DFT results

Q: What does DFT (LDA) give for Co3Cr (No. 194)?
A: The theoretical band gap is 0.00 eV.

Q: What does DFT-HSE06 give for Cd3STe2 (Imm2) (on the lattice of Hg3STe2)?
A: The theoretical band gap is 1.42 eV.